DFT results

Within r2SCAN molecular dynamics, a struck Sb lattice atom in AlSb (F-43m) (primary knock-on atom with 4 bonds to Al, initial velocity along [-0.08 -1 -0.75], 33° from head-on with a bonded neighbor, aimed 0.7 Å wide of the Sb atom 4.3 Å ahead, 144-atom system at 0 K) (remark: not checked against measurements) is found to have a stored defect energy after relaxation (24.8 eV PKA) of 3.84 eV.